DFT results

Crystal; Symmetry; System; Functional; Wavenumber below which vibrational modes carry 50% of the heat current [cm⁻¹]; Wavenumber below which vibrational modes carry 90% of the heat current [cm⁻¹]
barium calcium telluride BaCa₅Te₆; C2/m, no. 12; 300 K; r2SCAN+rVV10; 38; 81
Sr2NbWN5; Cmc21; at 300 K; r2SCAN; 63; 170
strontium nickel oxide Sr₃Ni₂O₅; Immm, no. 71; 300 K; r2SCAN+U; 79; 227
MgTe (magnesium telluride); R3m, no. 160; 300 K; r2SCAN+rVV10; 35; 78
ZnMnGeO₄; Pnma, no. 62; 300 K; r2SCAN+U; 56; 156
pyroxene SrMnGe₂O₆; -; 300 K; r2SCAN+U; 55; 187
cesium holmium bromide Cs₃Ho₂Br₉; R-3c, no. 167; 300 K; r2SCAN+rVV10; 22; 138
magnesium zinc tin arsenide MgZnSn₂As₄; I-4, no. 82; 300 K; r2SCAN+rVV10; 37; 83